Computed values

Tantalum diffusion by exchange with a vacancy in IrSi in Pnma (Ir-substitutional, in a pair with V_Ir, axes chosen so that c > a > b) was studied in DFT (r2SCAN), where its Bader charge of Ta (in the lowest state) equals 1.45 e, its magnetic moment of Ta (in the lowest state) equals 0 μB, its relaxation volume (in the lowest state) equals 0.0 Å³, its shortest Ta-Si distance (in the lowest state) equals 2.54 Å and its shortest Ta-Ir distance (in the lowest state) equals 2.67 Å.